We ran PBEsol on In2BaS2Se2 (Cccm, orthorhombic) and found that its ε(0) is 10.